The reaction [C5H14NSi]* + Hf(NEtMe)4 → NEtMe* + [C5H14NSi]Hf(NEtMe)3* (Hf(NEtMe)4 = tetrakis(ethylmethylamido)hafnium) at a full inhibitor layer of (dimethylamino)trimethylsilane (bound by SiMe3(NMe2) → SiC5H14N* + ½ H2; 1.9 per nm²) on bare Ru(0001) slab (1.57 nm² periodic slab, gas held at 10 Pa) was studied in transition-state theory on r2SCAN+rVV10 (remark: not checked against measurements; from a constrained structure, not a true saddle; with estimated vibrations), where its log10 of the first-order pre-exponential factor for reaction of the adsorbed species in s⁻¹ at 250 °C equals 9.7 and its log k (base 10, k in s⁻¹) for the surface reaction from the adsorbed state at 250 °C equals -15.3.